Simulation summary

| crystal | system | theory | remark | result |
|---|---|---|---|---|
| α-cristobalite SiO2(101) with 4.9 single silanols per nm² | band of the Si-O stretch of OH bonded to Hf and Si (one mode per cell) at the reacting site before the step O-HfCl3* + H2O2 → O-HfCl2(OOH)* + HCl (earlier: HfCl4 binds at O-H and loses Cl as HCl), 1.6 nm² cell | rev-vdW-DF2 | not checked against measurements; less sure, as it couples to atoms that were held | out-of-plane IR intensity per cell 33 km/mol |
| isolated Mg atom adsorbed on the basal plane of single-layer 1T-HfS₂ | - | PBEsol | the same calculation in r2SCAN+rVV10 missed its lab check on barriers | lowest hopping diffusion barrier 0.563 eV |